Simulation summary

Task: estimate the DFT (r2SCAN) result for the (11-20) surface of AlBiS2 (R-3m) (5.2 Å film).
Answer: ionization energy 5.0 eV